Formula  Space group  Case  Functional  Remark  Result
quartz (silica)  P3_221, #154  C-C pair (C_Si–C_Si), charge state +1, C1 symmetry  RPBE at r2SCAN's lattice  -  smallest bond length r(C–O) at the defect centre 1.212 Å; mean bond length d_C–O over 3 bonds of the defect C whose shortest bond to O is the longer of the two 1.292 Å
monoclinic hafnium oxide  P2_1/c, #14  Nb-C pair (Nb_Hf–C_O), charge state +2, 3-fold coordinated O site, C1 symmetry  PBEsol at r2SCAN's lattice  -  length of the defect's C-O bond 1.400 Å
bare monoclinic ZrO2(-111)  -  C atom (in C5HF6O2; bonded to O and 2 C; one of 2 alike) of reacted hexafluoroacetylacetone (enol) (split into C5HF6O2 (on Zr) and H (on O)), coverage 0.75 per nm²  r2SCAN+rVV10  other products may be lower  r(C-O) 1.25 Å; shortest C–C bond 1.40 Å; length of the longest carbon–carbon bond 1.54 Å; height relative to the topmost heavy atom of the surface before adsorption 2.0 Å
Ru(0001) (clean surface)  -  C atom (in CO; bonded to O, and to 3 Ru of the surface) of reacted tricarbonyl(1,3-cyclohexadiene)ruthenium (split into C8H8O2Ru (on Ru) and CO (on Ru)), surface concentration Γ = 0.99 nm⁻²  r2SCAN+rVV10  other products may be lower  r(C-O) 1.19 Å; minimum adsorbate–substrate bond length d(C–Ru) 2.04 Å; max. C-Ru bond length (adsorbate-substrate) 2.22 Å; height relative to the topmost heavy atom of the surface before adsorption 1.5 Å
pristine RuAl (110) facet  -  C atom (in C2CoNO3; bonded to O and Co) of reacted Co(CO)3(NO) (split into C2CoNO3 (on Al and Ru) and CO (on Ru)), surface concentration Γ = 1.00 nm⁻²  r2SCAN+rVV10  other products may be lower  r(C-O) 1.14 Å; r(C-Co) 1.76 Å; height relative to the topmost heavy atom of the surface before adsorption 3.4 Å
Mo(110) (clean surface)  -  C atom (bonded to O and 2 C, and to Mo of the surface) of intact adsorbed acetone, surface concentration Γ = 0.89 nm⁻²  r2SCAN+rVV10  -  r(C-O) 1.46 Å; shortest C–C bond 1.50 Å; length of the longest carbon–carbon bond 1.51 Å; C(adsorbate)-Mo(surface) bond distance 2.17 Å; height relative to the topmost heavy atom of the surface before adsorption 2.2 Å
clean CoSi2(111) with the surface stacking sequence Si/Co/Si  -  C atom (in CO; bonded to O, and to Co of the surface) of reacted W(CO)6 (split into C5O5W (on Co and Si) and CO (on Co)), surface concentration Γ = 0.91 nm⁻²  r2SCAN+rVV10  other products may be lower  r(C-O) 1.15 Å; C(adsorbate)-Co(surface) bond distance 1.73 Å; height relative to the topmost heavy atom of the surface before adsorption 1.4 Å
bare Ir(111)  -  C atom (bonded to O and S, and to Ir of the surface) of intact adsorbed COS, coverage 0.98 per nm²  r2SCAN+rVV10  at best metastable, as a reacted form is lower  r(C-O) 1.22 Å; r(C-S) 1.67 Å; C(adsorbate)-Ir(surface) bond distance 1.98 Å; height relative to the topmost heavy atom of the surface before adsorption 2.0 Å
(OH + H)/Si(100)-(2×1) (one pair per dimer, all OH on one side of the row)  -  C atom (in C2HF3O2; bonded to 2 O and C, and to Si of the surface) of reacted CF3COOH (inserted into a surface Si-Si bond), surface concentration Γ = 0.85 nm⁻²  r2SCAN+rVV10  other products may be lower  r(C-O) 1.40 Å; length of the C–C bond 1.54 Å; C(adsorbate)-Si(surface) bond distance 1.97 Å; height relative to the topmost heavy atom of the surface before adsorption -0.1 Å
Cu(111) (clean surface)  -  C atom (in C4FeO4; bonded to O and Fe; one of 2 alike) of reacted Fe(CO)5 (split into C4FeO4 (on Cu) and CO (on Cu)), surface concentration Γ = 1.14 nm⁻²  r2SCAN+rVV10  other products may be lower  r(C-O) 1.15 Å; r(C-Fe) 1.76 Å; height relative to the topmost heavy atom of the surface before adsorption 2.7 Å